DFT results

Within HSEsol, AgBr2 in I-4 is found to have a theoretical least direct gap of 1.10 eV, a density of 4.59 g/cm³ and an energy above competing phases of 101 meV/atom.
Ca2CrTaO6 in P21/c was studied in r2SCAN+U, where its theoretical least direct gap equals 2.91 eV.
Within DFT-HSE06, AgVCl6 in R-3 is found to have a theoretical least direct gap of 1.20 eV.
Within r2SCAN+U+rVV10, VMoO5 in P4/n is found to have a theoretical least direct gap of 1.52 eV. Experiment gives VMoO5 (P4/n) an optical gap of 0.9 eV (direct allowed plot, lower of two edges, photoacoustic spectroscopy).
Ba2CuTa3O10 in P4/mmm was studied in DFT-HSE06, where its theoretical least direct gap equals 2.19 eV.
SrCaS2 in P4/mmm was studied in DFT-HSE06, where its theoretical least direct gap equals 3.41 eV.
InAl4As5 in C2 was studied in DFT-HSE06, where its theoretical least direct gap equals 2.04 eV.
Within DFT-HSE06, CsRb3HgAs2 in P-3m1 is found to have a theoretical least direct gap of 1.37 eV.